Calculated properties

At the r2SCAN+rVV10 level, Rb3Au4 (R-3m, No. 166) shows a density of 8.33 g/cm³, an energy above competing phases of 103 meV/atom, a cohesive energy of 2.71 eV/atom and a states at Fermi level of 0.22 per eV per atom. At the r²SCAN level, Ba8RhBi (R-3, No. 148) shows a largest atomic moment of 0.09 μB, a magnetisation of 0.04 T and a size of the spin polarisation at Fermi level of 25 %. According to GGA-PBEsol, Ba5Mg30P7 (P4/mmm, No. 123) has a magnetic moment of 0.0 μB per atom. At the r2SCAN+rVV10 level, HgGe3Te4 (Pm-3m, No. 221) shows a share of sunlight that a flat surface absorbs of 24 %, a plasmonic quality −ε1/ε2 at 633 nm of 0.71, a reflectance at 633 nm of 76 %, a transmittance of daylight through a film 10 nm thick of 11 %, a contrast of the reflectance between polarisations at 633 nm of 0 points and a mean ε2 of the transitions between bands from 800 to 2500 nm of 84.0. At the r²SCAN level, Nb2BeGe (P21/m, No. 11) shows a magnetic moment of 0.0 μB per atom. According to r²SCAN, Na5Pt6Ge6 (Im-3m) has a density of 8.88 g/cm³, an energy above competing phases of 99 meV/atom, a cohesive energy of 4.13 eV/atom and a states at Fermi level of 0.40 per eV per atom. At the the Bethe-Salpeter equation (on r2SCAN's bands) level, KVO3 (Pbcm) shows a binding energy of the lowest singlet exciton by the Bethe-Salpeter equation of 2.111 eV, a separation of the lowest singlet from the first that isn't dark of 4 meV and a height of the lowest singlet exciton above the lowest triplet of 372.6 meV. According to r²SCAN, Ba3In2O5Cl2 (I4/mmm) has a density of 5.79 g/cm³, an energy above competing phases of -4 meV/atom and a cohesive energy of 4.83 eV/atom. At the r2SCAN+rVV10 level, UO2(SO3) (P21/m) shows a volume of 15 Å³ per atom. At the r²SCAN level, K2Si4O9 (C2) shows an electronic permittivity of 2.19, a lowest optical vibration of 2 cm⁻¹ and a highest vibration at Γ, with the longitudinal shift of 1281 cm⁻¹. According to r2SCAN with independent particles and G0W0's gap, at long wavelengths, LaOS (C2/m) has a long-wave birefringence by independent particles of 0.201 and a long-wave refractive index by independent particles of 2.18. At the r²SCAN level, Na2MoO3(TeO3) (R3, No. 146) shows a formation energy of -1.8 eV per atom.